At the PBEsol level, MgCd5ZnTe7 in R3m shows a theoretical E_g^dir of 0.768 eV.
According to HSE06, Cs3H2F in Immm (-0.75% biaxial strain in the (001) plane) has a theoretical E_g^dir of 3.770 eV.
According to WC, ordered GaP0.25As0.5Sb0.25 in P-42m (remark: doubtful: the gap is so narrow that the bands may be crossed or inverted) has a theoretical E_g^dir of 0.037 eV.
At the revM06 level, BaBi2O4 in R-3m shows a theoretical E_g^dir of 5.180 eV.